Calculated properties

HSE06 run on SiPN3 (space group P21) finished: formation energy = -0.73 eV atom⁻¹
r2SCAN run on Al2Co3Si (space group P4/mmm, tetragonal) finished: formation energy = -0.52 eV atom⁻¹